Simulation summary

We ran DFT-PBE on cubic TiWCo4 (space group F-43m) and found that its atomic volume is 12.1 Å^3/atom.
We ran DFT-PBE on orthorhombic Co7Zn5C3 (space group Pmma) and found that its formation energy from the elements is 0.06 eV atom⁻¹.
When ZrTiGeSi3 (space group C2) is calculated with DFT-PBEsol, the average DOS within approximately ±0.2 eV of the Fermi level is 0.342 states/eV per atom.
When orthorhombic Ba2CaAs2 (space group Cmc21) (+3.6% biaxial strain parallel to (001), zero out-of-plane strain) is calculated with DFT-PBEsol, the electron band mass is 0.42 m_0.